1. F4InSb in P21/c: r2SCAN+rVV10 enthalpy of formation -2.3 eV atom⁻¹
2. MgNi4Ga8 intermetallic in I4/mmm: r2SCAN enthalpy of formation -0.3 eV atom⁻¹
3. SrZn6Al4 intermetallic in P-6m2: r2SCAN enthalpy of formation -0.1 eV atom⁻¹
4. As5La6P in C2/m: r2SCAN+rVV10 enthalpy of formation -1.8 eV atom⁻¹
5. N2PSTi4 in P-6m2: r2SCAN enthalpy of formation -1.7 eV atom⁻¹
6. gold chromium oxide (AuCrO2) in R-3m: r2SCAN+U enthalpy of formation -1.6 eV atom⁻¹
7. Bi2CoTiO6 in P21/c: r2SCAN+U enthalpy of formation -1.9 eV atom⁻¹
8. CsInVCl6 in P312: r2SCAN+U+rVV10 enthalpy of formation -1.7 eV atom⁻¹
9. Ca2Ni2Ir in C2/c: r2SCAN enthalpy of formation -0.2 eV atom⁻¹
10. palladium aluminum silicide (Pd5Al2Si) in Pbam: r2SCAN enthalpy of formation -0.8 eV atom⁻¹
11. MgMnRh4Ga2 intermetallic in P4/mmm: r2SCAN enthalpy of formation -0.7 eV atom⁻¹
12. calcium lanthanum yttrium selenide (CaLa3Y2Se6) in C2/m: r2SCAN+rVV10 enthalpy of formation -2.2 eV atom⁻¹
13. rubidium actinium titanium oxide (RbAcTiO4) in P21/m: r2SCAN enthalpy of formation -3.1 eV atom⁻¹
14. AsGeSc2 in Cmcm: r2SCAN enthalpy of formation -1.2 eV atom⁻¹
15. magnesium rhodium arsenide (Mg5Rh6As) in Immm: r2SCAN enthalpy of formation -0.6 eV atom⁻¹
16. EuCu5In in R-3m: r2SCAN enthalpy of formation -0.2 eV atom⁻¹
17. MgNb2Ir3 intermetallic in P4/mmm: r2SCAN enthalpy of formation -0.6 eV atom⁻¹
18. Sr3Ag2In4 intermetallic in C2/m: r2SCAN enthalpy of formation -0.5 eV atom⁻¹
19. CPRu2Tb in Cmcm: r2SCAN enthalpy of formation -0.8 eV atom⁻¹
20. VNi3Pt in Cm: r2SCAN enthalpy of formation -0.3 eV atom⁻¹
21. Ca2RhIrGe2 in Ibam: r2SCAN enthalpy of formation -0.8 eV atom⁻¹
22. Y3Co3Ga8 in Immm: r2SCAN enthalpy of formation -0.5 eV atom⁻¹
23. O4PbTe in C2/c: r2SCAN enthalpy of formation -1.2 eV atom⁻¹
24. C10H13NO5Rh in P-1: r2SCAN+rVV10 enthalpy of formation -0.4 eV atom⁻¹